Calculated properties

crystal & space group & functional & remark & result \\
\hline
Lu1 N4 Sc3 & P-6m2 & r²SCAN & - & hole effective mass (harmonic mean over directions) 0.356 m₀ \\
Sc6AlN7 & Immm & MVS & - & hole effective mass (harmonic mean over directions) 0.362 m₀ \\
Ba1 Bi2 O4 & Cmcm & r²SCAN & - & hole effective mass (harmonic mean over directions) 1.308 m₀ \\
F1 Na1 Rb2 Te1 & P4/mmm & r²SCAN & - & hole effective mass (harmonic mean over directions) 0.611 m₀ \\
Al1 Ga1 N6 Sc4 & Amm2 & GGA-PBEsol & - & hole effective mass (harmonic mean over directions) 0.343 m₀; G_VRH 154.0 GPa; aggregate Young's modulus Y (VRH) 371.8 GPa; isotropic Poisson ratio (VRH) 0.207; longitudinal sound speed in the polycrystalline material 9.373 km s⁻¹ \\
Si3GeTe4I4 & P1 & r2SCAN+D3(BJ) & - & hole effective mass (harmonic mean over directions) 0.459 m₀; largest normal-mode wavenumber at the simulation cell's Brillouin-zone center 483.5 cm-1; ΔH_mix relative to SiTeI (C2/m) and GeTeI (C2/m) 0.757 meV per atom \\
Cd1 Hg2 Mg1 S4 & Cm & r²SCAN & - & hole effective mass (harmonic mean over directions) 0.321 m₀ \\
NaCuS & P4/nmm & r²SCAN & - & hole effective mass (harmonic mean over directions) 0.563 m₀ \\
Lu1 Mo1 N3 & Ama2 & r²SCAN & - & hole effective mass (harmonic mean over directions) 0.780 m₀ \\
As3 Mg4 Rb1 & P4/mmm & GGA-PBEsol & - & hole effective mass (harmonic mean over directions) 0.706 m₀; G_VRH 15.11 GPa; aggregate Young's modulus Y (VRH) 38.35 GPa; single-crystal elastic constant C11 80.40 GPa; single-crystal elastic constant C12 13.06 GPa \\
LiFeF4 & Cmmm & LDA+U & doubtful & hole effective mass (harmonic mean over directions) 1.814 m₀ \\
H1 I3 Rb4 & Pm-3m & LDA & - & hole effective mass (harmonic mean over directions) 4.239 m₀; G_VRH 6.56 GPa; aggregate Young's modulus Y (VRH) 17.09 GPa; largest normal-mode wavenumber at the simulation cell's Brillouin-zone center 191.1 cm-1; isotropic Poisson ratio (VRH) 0.303; longitudinal sound speed in the polycrystalline material 2.562 km s⁻¹ \\